With HSE06, we obtain for the (100) surface of FePt3Ga (space group C2/c) (4.4 Å film) (remark: doubtful: it includes the strain energy of another functional's geometry) a γ_surf of 1.5 J/m2.
With PBEsol, we obtain for the (110) surface of CaV3O8 (space group C2/m) (9.3 Å thick) a net magnetic moment μ of 0.1 Bohr magnetons per atom.